First-principles data

When one triplet O2 molecule in amorphous Al2O3 (at one cell's bottleneck, in a ring of 5 Al and 5 O atoms, centred 1.92 Å from the nearest atom of the undisturbed glass, closest contact O to Al 2.14 Å) is calculated with rev-vdW-DF2 on r2SCAN+rVV10 geometries (remark: not checked against measurements; a learned potential made the glass; the search can miss sites where the gas takes an electron or reacts; for the intact gas, which may also react with the glass; the gas is partly an ion, which semilocal DFT favours; some of the gas's spin passes to the glass; a lower path may be missing), the bottleneck energy of the easiest permeation path through the glass, relative to the permeant in vacuum is 3.66 eV and the percolation barrier for diffusion through the glass, measured from the deepest site is 3.06 eV.
We ran PBE0-D3(BJ) on r2SCAN+rVV10 geometries on one He atom in a-SnO2 (at one cell's bottleneck, in a ring of 5 Sn and 5 O atoms, centred 1.83 Å from the nearest atom of the undisturbed glass, closest contact He to O 2.13 Å) (remark: not checked against measurements; a learned potential made the glass) and found that its bottleneck energy of the easiest permeation path through the glass, relative to the permeant in vacuum is 1.08 eV and its percolation barrier for diffusion through the glass, measured from the deepest site is 0.95 eV.
When one H2 molecule in amorphous CaMgSi2O6 (at one cell's bottleneck, in a ring of 2 Ca, 1 Mg, 4 Si and 7 O atoms, centred 1.47 Å from the nearest atom of the undisturbed glass, closest contact H to O 1.75 Å) is calculated with r2SCAN on r2SCAN+rVV10 geometries (remark: not checked against measurements; a learned potential made the glass; bonds of the glass change), the bottleneck energy of the easiest permeation path through the glass, relative to the permeant in vacuum is 1.04 eV and the percolation barrier for diffusion through the glass, measured from the deepest site is 1.14 eV.
We ran r2SCAN on r2SCAN+rVV10 geometries on one CO molecule in amorphous GeS2 (at one cell's bottleneck, in a ring of 8 Ge and 8 S atoms, centred 2.48 Å from the nearest atom of the undisturbed glass, closest contact O to S 2.95 Å) (remark: not checked against measurements; a learned potential made the glass) and found that its bottleneck energy of the easiest permeation path through the glass, relative to the permeant in vacuum is 0.70 eV and its percolation barrier for diffusion through the glass, measured from the deepest site is 0.74 eV.
When one Kr atom in a-GeSe2 (at one cell's bottleneck, centred 2.55 Å from the nearest atom of the undisturbed glass, closest contact Kr to Se 3.06 Å) is calculated with rev-vdW-DF2 on r2SCAN+rVV10 geometries (remark: not checked against measurements; a learned potential made the glass), the bottleneck energy of the easiest permeation path through the glass, relative to the permeant in vacuum is 0.97 eV and the percolation barrier for diffusion through the glass, measured from the deepest site is 1.22 eV.
We ran r2SCAN on r2SCAN+rVV10 geometries on one Kr atom in organosilicate glass (SiCOH) with CH3/Si = 1 (Si22C22O33H66 model) (at one cell's bottleneck, centred 1.68 Å from the nearest atom of the undisturbed glass, closest contact Kr to H 2.71 Å) (remark: not checked against measurements; the glass is a bond-switching model; the gas only turns or shifts at the saddle; the top is approximate, as no saddle converged) and found that its bottleneck energy of the easiest permeation path through the glass, relative to the permeant in vacuum is 0.61 eV and its percolation barrier for diffusion through the glass, measured from the deepest site is 0.59 eV.
When one Ne atom in a-HfAl2O5 (at one cell's bottleneck, centred 1.75 Å from the nearest atom of the undisturbed glass, closest contact Ne to Al 2.02 Å) is calculated with r2SCAN+rVV10 (remark: not checked against measurements; a learned potential made the glass; bonds of the glass change; what the saddle joins is unconfirmed; the barrier is only a lower bound for its path), the bottleneck energy of the easiest permeation path through the glass, relative to the permeant in vacuum is 3.34 eV, the percolation barrier for diffusion through the glass, measured from the deepest site is 2.90 eV and the permeation-barrier zero-point correction ΔE_ZPE is 0.05 eV.
When one N2 molecule in amorphous LaAlO3 (at one cell's bottleneck, in a ring of 5 Al and 5 O atoms, centred 1.68 Å from the nearest atom of the undisturbed glass, closest contact N to O 2.39 Å) is calculated with PBE0-D3(BJ) on r2SCAN+rVV10 geometries (remark: not checked against measurements; a learned potential made the glass; bonds of the glass change), the bottleneck energy of the easiest permeation path through the glass, relative to the permeant in vacuum is 2.75 eV and the percolation barrier for diffusion through the glass, measured from the deepest site is 2.09 eV.
When one N2 molecule in a-Nb2O5 (at one cell's bottleneck, in a ring of 5 Nb and 5 O atoms, centred 1.98 Å from the nearest atom of the undisturbed glass, closest contact N to O 2.29 Å) is calculated with r2SCAN on r2SCAN+rVV10 geometries (remark: not checked against measurements; a learned potential made the glass; bonds of the glass change), the bottleneck energy of the easiest permeation path through the glass, relative to the permeant in vacuum is 2.98 eV and the percolation barrier for diffusion through the glass, measured from the deepest site is 2.58 eV.
We ran r2SCAN on r2SCAN+rVV10 geometries on one HF molecule in borosilicate glass (Si30B8O72 model, Si:B = 15:4) (at one cell's bottleneck, in a ring of 6 Si, 2 B and 8 O atoms, centred 2.03 Å from the nearest atom of the undisturbed glass, closest contact H to O 1.54 Å) (remark: not checked against measurements; the glass is a bond-switching model) and found that its bottleneck energy of the easiest permeation path through the glass, relative to the permeant in vacuum is 0.25 eV and its percolation barrier for diffusion through the glass, measured from the deepest site is 0.67 eV.
We ran rev-vdW-DF2 on r2SCAN+rVV10 geometries on one Ar atom in a-ZrSiO4 (remark: not checked against measurements; a learned potential made the glass) and found that its gas permeation barrier, taken as the maximum insertion energy along the easiest path through the glass with respect to the free gas (median of 5 supercells) is 2.70 eV and its overall diffusion barrier along the optimal minimum-energy path (MEP) through the glass, referenced to the lowest-energy site (5-cell median) is 2.30 eV.
We ran rev-vdW-DF2 on r2SCAN+rVV10 geometries on one H2O molecule in a-MgAl2O4 (remark: not checked against measurements; a learned potential made the glass; for the intact gas, which may also react with the glass; may be too low, as a cell with no path isn't counted; in some cells the gas reacts beyond the saddle) and found that its gas permeation barrier, taken as the maximum insertion energy along the easiest path through the glass with respect to the free gas (median of 2 supercells) is 2.56 eV and its overall diffusion barrier along the optimal minimum-energy path (MEP) through the glass, referenced to the lowest-energy site (2-cell median) is 2.74 eV.